hybrid DFT (HSE06) run on YIn4B3N8 (#156) finished: theoretical band gap = 1.15 eV
HSE06@PBE run on cubic perovskite NbKO3, -1% biaxial strain in the (001) plane finished: theoretical band gap = 3.44 eV
LAK run on Zn4Te3S (#1) finished: theoretical band gap = 1.39 eV
hybrid DFT (HSE06) run on Pb2MgS2Se (#44), +1% biaxial strain in the (100) plane finished: theoretical band gap = 1.23 eV